Simulation summary

compound, system, functional, remark, E_vac − E_VBM [eV]
WMoO6, "sheet, +1.6% biaxial strain in its plane", PW91, doubtful, 8.8